Simulation summary

Crystal  System  Functional  Result
diamond (C)  Li_{C} defect, charge -2, spin 1/2, about C3v symmetry, nucleus: C with 4 C at 1.53 to 1.55 Å, 5.19 Å from the atom with the most spin, mean of 3 alike  PBEsol on HSE06 geometries  isotropic ¹³C hyperfine coupling a 8.11 MHz; axial ¹³C hyperfine coupling b (A∥ = a + 2b) 1.24 MHz; net spin on the atom (in its Voronoi cell) 0.009 electrons
4H-CSi  C_{Si}–Si_{C} complex, 4H polytype, charge +1, spin 1/2, on the hexagonal site of C and the quasi-cubic site of Si, about Cs symmetry, nucleus: C with 4 Si at 1.85 to 1.90 Å, 3.2 Å from the atom with the most spin, mean of 2 alike  HSE06  isotropic ¹³C hyperfine coupling a 4.59 MHz; axial ¹³C hyperfine coupling b (A∥ = a + 2b) 3.01 MHz; net spin on the atom (in its Voronoi cell) 0.025 electrons; net s spin on the atom (in its PAW sphere) 0.001 electrons; net p spin on the atom (in its PAW sphere) 0.015 electrons